Calculated properties

Crystal & Case & Theory & Remark & r(Sc···Br) of the scissile bond in the transition structure [Å] & net QTAIM charge on the adsorbate in the transition state [e] & Zero-point energy contribution to the forward activation barrier [eV] \\
\hline
surface reaction ScBr3(ads) → ScBr2(ads) + Br(ads) on Al/Sc-terminated Al3Sc(111) initially covered with CH3 at 8.6 per nm² & surface cell area 1.16 nm² & rev-vdW-DF2 & the barrier may be too high, as the path starts above the reactants' lowest state; the saddle has no imaginary mode on a rigid slab & 4.06 & -0.22 & 0.00 \\